DFT results

According to rVV10, GeO5W (Pmma, No. 51) (remark: doubtful: the gap is so narrow that the bands may be inverted) has a harmonic mean of the directional hole effective masses of 2.416 mₑ.

At the r2SCAN+D4 level, a sheet of InGaSe2 (P63mc) (1 layer) shows a formation energy per atom of -0.60 eV per atom.

At the PBE level, a half-Heusler CoSbTi(1 1 0) slab (10.4 Å film) shows a surface energy σ of 1.74 J/m^2.

According to PET-MAD-S 1.6 (machine-learned potential), Ge4Pb3Si4Sn (P1, No. 1) has a formation energy per atom of 0.19 eV per atom.

According to r2SCAN, an atomically thin sheet of AsBrZr (P3m1, No. 156) (1 layer) has a calculated electronic band gap of 1.96 eV.

According to PBE, Co12LiMgP8 (P-6m2, No. 187) has a calculated density of 6.591 g/cm^3, a nearest-neighbor distance averaged over all atoms of 2.268 Å, a cell parameter a of 6.549 Å, a length of lattice vector c of 6.689 Å, an average bond length from Mg to its 12 closest atoms of 2.752 Å and an average bond length from Li to its 12 closest atoms of 2.749 Å.

At the PBEsol level, WP2 (Cmc21) shows a formation energy per atom of -0.49 eV per atom.

At the PBE level, a BTa(0 0 1) slab (Fm-3m, No. 225) (11.5 Å film) shows a nearest-neighbor distance averaged over all atoms of 2.259 Å, a film thickness measured between the outermost atomic centers of 9.491 Å and a closest atom–atom distance of 2.208 Å.